NTiZr₂ [P6₃/mmc, No. 194], (112̄0) facet, t_film = 7.9 Å | LDA | E_vac − E_F: 3.33 eV